Sc(TeO3)F (Pnna), N on O's site, site 8e at 0.05 0.16 0.35; r2SCAN with HSE06 band edges; number of unpaired electrons per defect of charge +1 0.00; number of unpaired electrons per defect of charge 0 1; number of unpaired electrons per defect of charge -1 0.00
Nb3Sb2Te5 (I-43m, No. 217), Br(Te), Wyckoff 12d, x = 0.25, y = 0.5, z = 0; r2SCAN with HSE06 band edges; number of unpaired electrons per defect of charge +1 0.00; number of unpaired electrons per defect of charge 0 1
K2AgSbS4 (Pnn2, No. 34), Va(K), 2b site (0, 0.5, 0.34); r2SCAN+rVV10 with HSE06 band edges (remark: further charges may be stable); number of unpaired electrons per defect of charge 0 1; number of unpaired electrons per defect of charge -1 0.00
BeGeN2 (Pna2_1, No. 33), Va(N), 4a site at (0.07, 0.12, 0.37); r2SCAN with HSE06 band edges (remark: further charges may be stable); number of unpaired electrons per defect of charge +1 0.00; number of unpaired electrons per defect of charge 0 1; number of unpaired electrons per defect of charge -1 0.00
MgZnSe2 (P-4m2), Se on Zn's site; r2SCAN+rVV10 with HSE06 band edges; number of unpaired electrons per defect of charge +2 0.00; number of unpaired electrons per defect of charge +1 1; number of unpaired electrons per defect of charge 0 0.00; number of unpaired electrons per defect of charge -1 1; number of unpaired electrons per defect of charge -2 0.00
SrY2Si3O10 (P-1, No. 2), Va(Si), 2i Wyckoff site with reduced coordinates (0.17, 0.23, 0.04); r2SCAN with HSE06 band edges (remark: further charges may be stable); number of unpaired electrons per defect of charge +3 1; number of unpaired electrons per defect of charge +2 0.00; number of unpaired electrons per defect of charge +1 1; number of unpaired electrons per defect of charge 0 0.00; number of unpaired electrons per defect of charge -2 0.00; number of unpaired electrons per defect of charge -4 0.00
Ag2SiTe3 (Cc, No. 9), Va(Te), 4a site at (0.39, 0.42, 0.11); r2SCAN+rVV10 with HSE06 band edges; number of unpaired electrons per defect of charge 0 0.00; number of unpaired electrons per defect of charge -1 1
LaY7O12 (C2/c), Zr on La's site; r2SCAN with HSE06 band edges (remark: further charges may be stable); number of unpaired electrons per defect of charge +1 0.00; number of unpaired electrons per defect of charge 0 1
ScGa7N8 (Cm), Ga on N's site, site 2a at 0.69 0 0.0; r2SCAN with HSE06 band edges (remark: further charges may be stable); number of unpaired electrons per defect of charge +4 0.00; number of unpaired electrons per defect of charge +1 1; number of unpaired electrons per defect of charge 0 2; number of unpaired electrons per defect of charge -1 1; number of unpaired electrons per defect of charge -2 0.00
Ca3Zn3Te2O12 (Ia-3d), Ca vacancy; r2SCAN with HSE06 band edges; number of unpaired electrons per defect of charge +2 2; number of unpaired electrons per defect of charge +1 1; number of unpaired electrons per defect of charge 0 0.00; number of unpaired electrons per defect of charge -1 1; number of unpaired electrons per defect of charge -2 0.00
La3CuGeS7 (P6_3, No. 173), Fe(Cu); r2SCAN with HSE06 band edges; number of unpaired electrons per defect of charge +2 5; number of unpaired electrons per defect of charge +1 4; number of unpaired electrons per defect of charge 0 3; number of unpaired electrons per defect of charge -1 2
BaWTeO5F2 (P2_1/c, No. 14), H(i); r2SCAN with HSE06 band edges; number of unpaired electrons per defect of charge +1 0.00; number of unpaired electrons per defect of charge 0 1; number of unpaired electrons per defect of charge -1 0.00